palladium
functional: SCAN
spin magnetic moment μ_S on the palladium atom: 0.49 μ_B